Q: What does LDA on r2SCAN+rVV10 geometries give for the short-circuited TiN(111)/Pca2_1-Hf0.5Zr0.5O2(001)/TiN(111) heterostructure with each electrode terminated by its N plane (cation-ordered alloy, 8 cation planes thick, rocksalt TiN coherently strained to the film, sharp interfaces, no domain walls, P with respect to cubic fluorite, hydrogen excess of 1/2 per outermost cation at the upper interface, P toward that interface) (remark: the same calculation in HSE06 missed its lab check; an electrode reconstructed)?
A: The EC − EF at the interface that the polarisation points away from is 2.31 eV, the Φn (P pointing toward the interface) is 3.54 eV, the depth of the valence-band maximum below the electrode Fermi level (P away from the interface) is 1.71 eV and the p-type SBH (polarization into the interface) is 0.49 eV.